| crystal | space group | method | result |
|---|---|---|---|
| SrCu4As2 | R-3m | HSE06 with spin-orbit coupling | Eg (HSE06+SOC) 0.00 eV; E_inv (HSE06, negative for inverted bands) 0.19 eV; HSE06 topologically non-trivial gap 0.00 eV |
| Na2AuSb | R3m | HSE06 with spin-orbit coupling | Eg (HSE06+SOC) 0.22 eV |
| KAuPo2 | P4/mbm, tetragonal | HSE06 with spin-orbit coupling | Eg (HSE06+SOC) 0.00 eV; E_inv (HSE06, negative for inverted bands) 0.81 eV; HSE06 topologically non-trivial gap 0.00 eV |
| SnGeSe2 | P4/mmm, tetragonal | HSE06 with spin-orbit coupling | Eg (HSE06+SOC) 0.00 eV; E_inv (HSE06, negative for inverted bands) -1.19 eV; HSE06 topologically non-trivial gap 0.00 eV |
| TaMo2SbS6 | C2/m, monoclinic | HSE06 with spin-orbit coupling | Eg (HSE06+SOC) 0.27 eV; HSE06 topologically non-trivial gap 0.27 eV |
| PbSnCl2 | R-3m | HSE06 with spin-orbit coupling | Eg (HSE06+SOC) 0.37 eV; HSE06 topologically non-trivial gap 0.37 eV |
| CsNa2Au3Bi2 | P-3m1 | HSE06 with spin-orbit coupling | Eg (HSE06+SOC) 0.00 eV; E_inv (HSE06, negative for inverted bands) -0.37 eV; HSE06 topologically non-trivial gap 0.00 eV |
| Ba2Pb | P42/mnm | HSE06 with spin-orbit coupling | Eg (HSE06+SOC) 0.00 eV; E_inv (HSE06, negative for inverted bands) -0.72 eV; HSE06 topologically non-trivial gap 0.00 eV |
| Ta2TcSbS6 | C2/m, monoclinic | HSE06 with spin-orbit coupling | Eg (HSE06+SOC) 0.43 eV; HSE06 topologically non-trivial gap 0.43 eV |
| scandium germanide (Sc4Ge3) | I-43d, cubic | HSE06 with spin-orbit coupling | Eg (HSE06+SOC) 0.00 eV |
| bismuth tin iodide (Bi2SnI2) | R-3m, rhombohedral | HSE06 with spin-orbit coupling | Eg (HSE06+SOC) 0.00 eV |
| Na2AuBi intermetallic | Cmcm, orthorhombic | HSE06 with spin-orbit coupling | Eg (HSE06+SOC) 0.39 eV; E_inv (HSE06, negative for inverted bands) 0.41 eV; HSE06 topologically non-trivial gap 0.00 eV |
| NaPb | R-3m | HSE06 with spin-orbit coupling | Eg (HSE06+SOC) 0.00 eV; HSE06 topologically non-trivial gap 0.00 eV |
| SnSb (tin antimonide) | P-3m1, trigonal | HSE06 with spin-orbit coupling | Eg (HSE06+SOC) 0.00 eV; HSE06 topologically non-trivial gap 0.00 eV |
| BiAs | Fm-3m | HSE06 with spin-orbit coupling | Eg (HSE06+SOC) 0.12 eV; HSE06 topologically non-trivial gap 0.12 eV |
| NaAg2Bi intermetallic | P6/mmm, hexagonal | HSE06 with spin-orbit coupling | Eg (HSE06+SOC) 0.30 eV |
| CsNa2Bi | R-3m | HSE06 with spin-orbit coupling | Eg (HSE06+SOC) 0.00 eV; E_inv (HSE06, negative for inverted bands) -0.32 eV |
| TaSeS2 | P21/m, monoclinic | HSE06 with spin-orbit coupling | Eg (HSE06+SOC) 0.00 eV; HSE06 topologically non-trivial gap 0.00 eV |
| calcium gold nitride (CaAuN) | F-43m, cubic | HSE06 with spin-orbit coupling | Eg (HSE06+SOC) 0.27 eV; E_inv (HSE06, negative for inverted bands) -2.19 eV; HSE06 topologically non-trivial gap 0.27 eV |
| Sc4Ge2C | I4/mmm, tetragonal | HSE06 with spin-orbit coupling | Eg (HSE06+SOC) 0.00 eV |
| rocksalt tin monoselenide | - | HSE06 with spin-orbit coupling | Eg (HSE06+SOC) 0.20 eV; E_inv (HSE06, negative for inverted bands) -0.55 eV |
| ThPtGe | F-43m | HSE06 with spin-orbit coupling | Eg (HSE06+SOC) 0.18 eV; E_inv (HSE06, negative for inverted bands) -0.93 eV |
| CsHgAs | P63/mmc | HSE06 with spin-orbit coupling | Eg (HSE06+SOC) 0.19 eV; HSE06 topologically non-trivial gap 0.19 eV |
| barium thallium hydride (BaTlH3) | Pm-3m, cubic | HSE06 with spin-orbit coupling | Eg (HSE06+SOC) 0.00 eV; HSE06 topologically non-trivial gap 0.00 eV |